Simulation summary

With r2SCAN, we obtain for a (011)-oriented surface of cobalt aluminide (space group Imma) a surface energy γ of 2.2 J m⁻².

Calculations on a (10-1)-oriented surface of Ca2SbN3 (space group C2/m) with r²SCAN+rVV10 yield a surface energy γ of 1.0 J m⁻².

Calculations on a (10-11)-oriented surface of stannous chloride (space group P-3m1) with r²SCAN+rVV10 yield a surface energy γ of 0.1 J m⁻².

Calculations on a (011)-oriented surface of GaAlO3 (space group Pna2_1) with r2SCAN yield a surface energy γ of 1.4 J m⁻².

With r2SCAN, we obtain for the (310) surface of Sc3SbS3 (space group I4132) a surface energy γ of 0.7 J m⁻².

Calculations on a (101)-oriented surface of tantalum monoxide (space group C2/m) with r2SCAN yield a surface energy γ of 1.4 J m⁻².

Calculations on the (121) surface of ZrMnAl (space group Imma) with r2SCAN yield a surface energy γ of 1.8 J m⁻².

With r2SCAN, we obtain for a (221)-oriented surface of body-centered cubic silver orthophosphate (remark: perhaps lowered by a distortion) a surface energy γ of 0.6 J m⁻².

With r2SCAN, we obtain for a (110)-oriented surface of ScHf5Pd16Si7 (space group Pmm2) a surface energy γ of 1.8 J m⁻².

With r²SCAN+U+rVV10, we obtain for a (102)-oriented surface of T′-phase praseodymium cuprate a surface energy γ of 1.3 J m⁻².

Calculations on the (11-22) surface of Rb3Nd3SeS5 (space group P63) with r2SCAN yield a surface energy γ of 0.5 J m⁻².

With r2SCAN, we obtain for the (311) surface of Fe3Co (space group P4/mmm) a surface energy γ of 2.8 J m⁻².

With r²SCAN+rVV10, we obtain for the (011) surface of PbSnP4N8 (space group Pc) a surface energy γ of 1.2 J m⁻².

Calculations on a (211)-oriented surface of Cs2Ge2SiO7 (space group Pmn2_1) with r²SCAN+rVV10 (remark: perhaps lowered by a distortion) yield a surface energy γ of 0.8 J m⁻².

Calculations on a (10-10)-oriented surface of LaSiBO5 (space group P3_1) with r2SCAN yield a surface energy γ of 1.1 J m⁻².

With r2SCAN, we obtain for a (20-1)-oriented surface of Gd7HfV7SiO32 (space group Cm) a surface energy γ of 0.7 J m⁻².

With r2SCAN, we obtain for a (001)-oriented surface of PdCr2O6 (space group P2/m) a surface energy γ of 1.2 J m⁻².

Calculations on a (112)-oriented surface of Y2RuIr (space group P4/mmm) with r2SCAN yield a surface energy γ of 1.7 J m⁻².

With r²SCAN+rVV10, we obtain for a (001)-oriented surface of indium(I) chloride (space group I-42m) a surface energy γ of 0.2 J m⁻².

Calculations on the (0001) surface of Zr3HgC2Sb2 (space group R-3m) (another cut) with r2SCAN yield a surface energy γ of 0.2 J m⁻².

With r2SCAN, we obtain for the (11-20) surface of IrBe3 (space group P63/mmc) a surface energy γ of 1.8 J m⁻².

With r²SCAN+rVV10, we obtain for a (001)-oriented surface of Sc5Se5S3 (space group P2_1) a surface energy γ of 0.5 J m⁻².

Calculations on a (01-15)-oriented surface of Lu2ZrWRu4 (space group R-3m) with r2SCAN yield a surface energy γ of 2.2 J m⁻².

With r2SCAN, we obtain for a (221)-oriented surface of La3GaN (space group Pm-3m) a surface energy γ of 1.0 J m⁻².